{"formula": "alpha-PbO2-type magnesium fluoride", "case": "(110) face, terminated by F over Mg, from the bulk band edges", "xc": "r2SCAN", "electron affinity χ [eV]": 0.90}